First-principles data

[r2SCAN+rVV10 shifted to the HSE06 gap] CoSeCl (P21/m): calculated onset–gap separation (E_onset − E_gap) = 0.60 eV, photon energy at which the direct absorption coefficient reaches 10 μm⁻¹ = 2.90 eV, absorption coefficient at 589 nm from direct transitions = 0.00 per μm, ideal solar cell efficiency for a 0.5 μm thick absorber with direct absorption only = 7.2 %
[r2SCAN+rVV10] CsK3U2Te6 (C2/m): average volume of cesium atoms by Bader partitioning = 39.1 Å^3, average volume of potassium atoms by Bader partitioning = 23.3 Å^3, average volume of uranium atoms by Bader partitioning = 23.5 Å^3, average volume of tellurium atoms by Bader partitioning = 52.2 Å^3
[r2SCAN+U] FePaF6 (Immm): Vzz at the Fe nucleus = 20.8 ×10²¹ V/m², asymmetry parameter η of the Fe EFG tensor = 0.06
[r2SCAN+rVV10] Rb2TmYTe4 (P2/m): electron DOS effective mass = 1.1 m_e, effective DOS Nc (T = 300 K) = 2.8e+19 cm⁻³, energy difference between the first and second conduction bands = 0.01 eV, valence-band hole effective mass = 0.53 m_e, hole DOS mass mdh = 1.1 m_e, valence-band effective DOS at 300 K = 2.7e+19 cm⁻³